Calculated properties

At the DD-PBE0 on HSE06 geometries level, Au on Ge's site in rutile GeO2 (space group P42/mnm) (charge -1, spin 1, about D2h symmetry, nucleus: Ge with 6 O at 1.84 to 1.91 Å, 3.44 Å from the atom with the most spin, mean of 4 alike) shows a quadrupole coupling eQVzz/h of ⁷³Ge of 11.1 MHz and a net spin on the atom (in its Voronoi cell) of 0.002 electrons.